Calculated properties

Calculations on Ca2TaPt3Ge4 in P-4m2 with r2SCAN meta-GGA yield a reflectance (450 nm) of 45 %, a reflectance (550 nm) of 51 %, a reflectance (633 nm) of 55 % and a reflectance (650 nm) of 54 %.